Computed values

Ca on Al's site next to Zn on Al's site in wurtzite AlN [P63mc] (charge 0, spin 1, about C1 symmetry, nucleus: N with 2 Al at 1.86 Å, 1 Zn at 2.04 Å and 1 Ca at 2.20 Å, 3.8 Å from the atom with the most spin) was studied in r2SCAN on HSE06 geometries (remark: in a test radical the isotropic part was over 25% off the all-electron value), where its isotropic ¹⁴N hfcc equals 20.2 MHz and its dipolar hyperfine coupling T of ¹⁴N (A∥ = A_iso + 2T) equals 15.6 MHz.